crystal, case, method, remark, initial-state Ga 1s binding-energy shift (relative to its element's mean in the defect-free film) [eV], initial-state Ga 1s binding-energy shift (relative to the same atom without the defect) [eV]
amorphous InGaZnO4 of low density (5.24 g/cm³), "Ga atom (bonded to 5 O; 2.58 Å from the defect) at interstitial H (charge +1; as a hydroxyl; nearest metals Ga at 2.5 Å, Ga at 2.6 Å, Zn at 2.6 Å, In at 2.7 Å and Ga at 2.9 Å)", r2SCAN meta-GGA, "not checked against measurements; a learned potential made the glass; without the cell's charged background, about 0.2 eV higher per unit of positive charge; with the core hole its sign may differ", -0.23, 0.34